First-principles data

formula & space group & method & reflectance at 450 nm [%] & reflectance at 550 nm [%] & reflectance at 633 nm [%] & reflectance at 650 nm [%] \\
\hline
Ta₄Ga₂CN & P3̄m1 & r2SCAN & 49 & 53 & 54 & 54 \\
Fe₂Ni₇ & P6̄2m & r2SCAN & 66 & 66 & 66 & 67 \\